DFT results

Formula & Space group & Theory & Result \\
\hline
HgV2O6 (mercury(II) metavanadate) & C2/m & HSE06 hybrid DFT & E_f -2.0 eV atom⁻¹ \\
Nb4Co & Fmmm & r2SCAN meta-GGA & density ρ 8.715 g/cm^3; ⟨dNN⟩ 2.626 Å; a-axis lattice constant 3.447 Å; b lattice parameter 4.344 Å; c-axis lattice parameter 21.91 Å; average nearest-neighbor distance at the 12-coordinate Co site 2.718 Å \\